First-principles data

Calculations on the decomposition of CHCHC* into CCHC* and H* over Si/Ti-terminated TiSi₂(131) in the C54 phase (lattice constants ordered a < b < c) with harmonic transition-state theory on rev-vdW-DF2 (remark: this method missed its lab check on barriers) yield a log10 of the forward rate constant in s⁻¹ at 200 °C of 4.6, a log10 of the forward rate constant in s⁻¹ at 300 °C of 6.1, a log10 of the forward rate constant in s⁻¹ at 400 °C of 7.2 and a log10 of the site-normalized backward rate constant in s⁻¹ at unit coverages, 300 °C of 7.6.